GGA-PBE run on ordered Na0.5Li0.5Si [Imm2] finished: unit cell dimension a = 4.609 angstrom, unit-cell edge length b = 6.949 angstrom, unit cell dimension c = 6.621 angstrom, density = 1.348 g/cm3, average nearest-neighbor distance = 2.534 angstrom, shortest Na nearest-neighbour distance = 2.899 angstrom